a collision-limit estimate on ωB97M(2)//PBE0-D3(BJ) predicts that the gas-phase reaction ScCl3(NHMe2) → ScCl3 + HNMe2 (remark: not checked against measurements) has a log10 of an upper bound on the high-pressure rate constant in s⁻¹ at 200 °C of -1.6, a log10 of an upper bound on the high-pressure rate constant in s⁻¹ at 300 °C of 1.9 and a log10 of an upper bound on the high-pressure rate constant in s⁻¹ at 400 °C of 4.3. a collision-limit estimate on ωB97M-V//PBE0-D3(BJ) gives the gas-phase reaction TaF5(thf) → TaF5 + THF (thf: tetrahydrofuran) (remark: not checked against measurements) a log10 of an upper bound on the high-pressure rate constant in s⁻¹ at 200 °C of 4.6, a log10 of an upper bound on the high-pressure rate constant in s⁻¹ at 300 °C of 7.0 and a log10 of an upper bound on the high-pressure rate constant in s⁻¹ at 400 °C of 8.7. a collision-limit estimate on ωB97M(2)//PBE0-D3(BJ) gives the gas-phase reaction SBr2 → SBr + Br (remark: not checked against measurements) a log10 of an upper bound on the high-pressure rate constant in s⁻¹ at 200 °C of -6.4, a log10 of an upper bound on the high-pressure rate constant in s⁻¹ at 300 °C of -2.5 and a log10 of an upper bound on the high-pressure rate constant in s⁻¹ at 400 °C of 0.2. a collision-limit estimate on ωB97M-V//PBE0-D3(BJ) gives the gas-phase reaction TaF3(OH)2 → TaF3(OH) + OH (remark: not checked against measurements) a log10 of an upper bound on the high-pressure rate constant in s⁻¹ at 200 °C of -34.0, a log10 of an upper bound on the high-pressure rate constant in s⁻¹ at 300 °C of -24.9 and a log10 of an upper bound on the high-pressure rate constant in s⁻¹ at 400 °C of -18.5.